Zn2GeS4(101) slab (No. 121), slab thickness = 4.7 Å by DFT (LDA) → γ_surf 0.48 J m⁻²
Cu3Ga (P63/mmc) by revPBE+D3(BJ) → D(E) averaged from about 0.2 eV below to about 0.2 eV above E_F 0.296 states/eV per atom